Computed values

[rev-vdW-DF2] SiH3SiHSiH3 adsorbed on Si-terminated tetragonal MoSi2(112) precovered with 3.6 (Cp) per nm², 1.65 nm² cell (remark: the layer rearranges into a higher form than its reference, and a lower one may exist; the search may have missed a lower arrangement of the layer): q_Bader(ads) = -0.05 e, work-function difference between the surface with and without the adsorbate = 0.05 eV, harmonic ν_max of the adsorbate = 2171 cm⁻¹